First-principles data

Compound & Symmetry & Theory & Atomic volume [Å³/atom] \\
\hline
InBN2 & Pmm2 & rev-vdW-DF2 & 13.6 \\